## AgCuAl2S4 [I-42m], P = 20 GPa
HSE06 hybrid DFT results
effective mass of electrons: 0.44 m_e

## Li2TlGaSe4 [Fmm2]
DFT-LDA results
remark: doubtful: it includes the strain energy of another functional's geometry
energy relative to the I-4 ordering: 7.587 meV per atom

## Hg2Ge2PAs3 [C2], +0.5% (001) biaxial strain
DFT (PBEsol) results
mean atomic volume: 24.6 A^3/atom

## trinickel silicide (Ni3Si) [Fm-3m]
r2SCAN meta-GGA results
density of states within about 0.2 eV of the Fermi energy: 0.643 states/eV per atom
mean Fermi velocity ⟨v_F⟩: 4.689 10⁵ m/s

## CaCuF6 [C2/m]
DFT (PBEsol) results
cell length a: 6.016 Å
cell length b: 6.659 Å
lattice parameter c: 4.977 Å
density: 3.872 g/cm³
nearest-neighbor distance averaged over all atoms: 1.914 Å
β angle of the conventional unit cell: 110.6 degrees

## Cs2Li2ZrSe4 [C222]
r2SCAN meta-GGA results
mean atomic volume: 32.3 A^3/atom

## TiO2 [R3m]
r2SCAN+D3(BJ) results
calculated band gap E_g: 0.88 eV
experimental value: TiO2 (anatase, I41/amd): band gap = 3.3 eV

## C8H32N4O16P4 [I-4]
r2SCAN meta-GGA results
effective mass of electrons: 1.04 m_e